DFT results

Within DFT-r2SCAN, cubic NiV2S4 (#227) is found to have a mass density of 4.11 g/cm3, a cohesion energy of 4.68 eV/atom and a DOS(EF) of 0.799 per eV per atom. Within DFT-r2SCAN, monoclinic Sr2Ti3O8 (#12) is found to have an enthalpy of formation of -3.38 eV/atom. Within DFT-r2SCAN, trigonal ScRh2Sn2 (#164) is found to have an average volume per atom of 19.2 A^3/atom. cubic K2NaVF6 (#225) was studied in r2SCAN+U (remark: the magnetic order is undecided), where its magnetic moment equals 0.20 μB/atom. rhombohedral Mo2Mn4ZnAl (#166) was studied in DFT-PBE, where its highest magnetic moment on any atom equals 1.15 Bohr magnetons, its spontaneous magnetization equals 0.34 T, its unsigned degree of spin polarisation at EF equals 89 % and its energy advantage of parallel spin alignment over the best alternative arrangement equals 15 meV per magnetic atom. Within r2SCAN+rVV10, orthorhombic TlCuHgTe2 (#62) is found to have a magnetic moment of 0.00 μB/atom. cubic Cs2AuInBr6 (#225) was studied in DFT-r2SCAN, where its magnetic moment equals 0.00 μB/atom. monoclinic Cs2RbMnO4 (#11) was studied in r2SCAN+U (remark: the magnetic order is undecided), where its highest magnetic moment on any atom equals 1.54 Bohr magnetons, its spontaneous magnetization equals 0.00 T and its energy advantage of parallel spin alignment over the best alternative arrangement equals 0.0 meV per magnetic atom. cubic MgNiH3 (#221) was studied in DFT-PBEsol, where its enthalpy of formation equals -0.25 eV/atom. Within a learned potential, which relaxed it where DFT didn't, orthorhombic BaSrF4 (#26) is found to have a relaxed volume (MLIP only) of 16.04 A^3/atom, a ΔEf (MLIP-only relaxation) of -4.191 eV/atom and a MLIP hull distance at the MLIP-optimized geometry of 41 meV/atom. LuTaO4 (P21) (compare: structure) was studied in PBE against the same structure, where its PBE energy above the lower-lying structure in the trial's report equals 72 meV/atom. Within DFT-PBE, SrLuO2Br (Cmcm) is found to have a mass density of 5.72 g/cm3, a decomposition energy ΔEd (compound minus competing phases) of 165 meV/atom and a cohesion energy of 5.49 eV/atom. orthorhombic ThRhH5 (#26) was studied in DFT-r2SCAN, where its calculated VBM–CBM gap equals 0.20 eV. Within DFT-r2SCAN, tetragonal Co3Ni (#123) is found to have a highest magnetic moment on any atom of 2.04 Bohr magnetons, a spontaneous magnetization of 1.70 T, an unsigned degree of spin polarisation at EF of 70 % and an energy advantage of parallel spin alignment over the best alternative arrangement of 208 meV per magnetic atom. monoclinic POI3 (#12) was studied in DFT-HSE06, where its calculated minimum direct band gap equals 2.93 eV. Within DFT-r2SCAN, cubic Ba2AgNbO6 (#225) is found to have a highest magnetic moment on any atom of 0.63 Bohr magnetons, a spontaneous magnetization of 0.00 T and an energy advantage of parallel spin alignment over the best alternative arrangement of -105 meV per magnetic atom.